DFT results

| compound | system | method | remark | result |
|---|---|---|---|---|
| slab model of the orthorhombic Pca21 HfO2 (001) surface (free-standing, 6 cation layers) | polar c axis, 2 HF adsorbed on each surface per 26 Å² cell, surfaces labeled by the as-cut polarization | r²SCAN+rVV10 | not checked against measurements; the film left that phase as it relaxed, and what it became depends on the search; sensitive to the arrangement of H; the k-mesh can miss a band edge | ionisation energy of the positively polarised face 6.77 eV; IE of the P⁻ face 6.42 eV; EA (positive polar face) 2.04 eV; electron affinity (negative polarization face) 1.70 eV; calculated electronic band gap (counting any surface states) 4.7 eV |
| a free-standing (001) film of 3 cation layers cut from anatase (I41/amd) TiO2 | bare | r²SCAN+rVV10 | not checked against measurements; the k-mesh can miss a band edge | average ionization potential of the two surfaces 6.83 eV; electron affinity χ (two-surface average) 4.30 eV; calculated electronic band gap (counting any surface states) 2.5 eV |
| slab model of the orthorhombic Pca21 ZrO2 (111) surface (free-standing, 5 cation layers) | P ∥ c, OH⁻(ads) on the P+ face and H⁺(ads) on the P− face, 2 of each per 46 Å² cell | one-shot HSE06 on r²SCAN+rVV10 orbitals and geometries | not checked against measurements; sensitive to the arrangement of H; the k-mesh can miss a band edge | ionisation energy of the positively polarised face 6.50 eV; IE of the P⁻ face 6.48 eV; EA (positive polar face) 1.10 eV; electron affinity (negative polarization face) 1.09 eV; calculated electronic band gap (counting any surface states) 5.4 eV |
| freestanding (001)-oriented nonpolar Pbcn Hf0.5Zr0.5O2 thin film with a thickness of 6 cation layers | indexed using lattice parameters 5.0, 5.7 and 5.2 Å, alternating planes of hafnium and zirconium, uptake of 2 H2O per 28 Å² cell on each face | one-shot HSE06 on r²SCAN+rVV10 orbitals and geometries | this method missed its lab check; sensitive to the arrangement of H; the k-mesh can miss a band edge | ionization energy from the bulk VBM averaged over both surfaces 7.78 eV |
| 5-cation-layer α-Al2O3(0001) slab (corundum, R-3c) in vacuum | indexed with a = 4.8 Å, b = 4.8 Å, c = 13.0 Å, no adsorbates | r²SCAN+rVV10 | not checked against measurements; the k-mesh can miss a band edge | average ionization potential of the two surfaces 6.62 eV; electron affinity χ (two-surface average) 1.29 eV; calculated electronic band gap (counting any surface states) 5.3 eV |
| freestanding (111)-oriented cubic fluorite CeO2 (Fm-3m) film 2 cation layers thick | bare surfaces | one-shot HSE06 on r²SCAN+rVV10 orbitals and geometries | not checked against measurements; the k-mesh can miss a band edge | average ionization potential of the two surfaces 7.08 eV |